First-principles data

formula  method  grain boundary expansion [angstrom]  resistance-area product [fΩ m²]
Ru (101̄5) grain boundary with O at interstitial site 1, substitutional C at the loose site and substitutional S at the tight site  r²SCAN  1.07  0.948